DFT results

Within N12-SX, tetragonal Ti₆TlInN₂ (space group P4/mmm) is found to have a calculated energy gap of 0.00 eV.